| crystal | symmetry | case | theory | remark | result |
|---|---|---|---|---|---|
| Ruddlesden–Popper Sr3Ti2O7 | - | substitutional Ag impurity at the Ti site (Ag_Ti), sublattice concentration 1/8 | r²SCAN | - | lattice constant a 3.922 Å; lattice constant c 20.33 Å; mean distance from the doped site to its 6 nearest neighbours 2.029 Å; change in volume per atom 0.959 % |
| tetragonal La2CuZn4Al3 | P-4m2, tetragonal | - | r2SCAN-L | - | density of states within about 0.4 eV of the Fermi level 0.480 states/eV per atom |
| CsCl-type RuSi | Pm-3m | Pb substituting for Ru, 25% Pb | PBEsol+DMFT | - | largest lasting moment of a d shell in the paramagnet 0.106 μB; largest instantaneous moment of a d shell 1.458 μB |
| orthorhombic BaMgSnAs2(100) surface | Cmc21, orthorhombic | 9.1 Å thick film | WC | doubtful: it includes the strain energy of another functional's geometry | surface energy 0.7 J/m² |
| rhombohedral ZnAl4As4Se(11-20) surface | R3m, rhombohedral | 8.0 Å thick film | LDA | - | theoretical smallest direct gap 1.430 eV |
| orthorhombic sodium aurate (NaAuO2) | Cmcm, orthorhombic | (100) slab, 5.4 Å thick film | HSE06 | - | mean distance to the nearest neighbour 2.066 Å; distance between the film's outermost nuclei 3.676 Å; shortest distance between two atoms 1.982 Å |
| monoclinic AgCu2 | C2/m, monoclinic | neutral Cu-on-Ag antisite (Cu_Ag) (12-fold site), Ag-rich environment, 36 atoms per supercell | HSE06 | doubtful: it includes the strain energy of another functional's geometry | defect formation energy 0.0 eV |
| cubic TiNiSb | F-43m, cubic | substitutional Pt impurity at the Ni site (Pt_Ni), sublattice concentration 1/8 | PBEsol | - | density of states within about 0.4 eV of the Fermi level 1.258 states/eV per atom |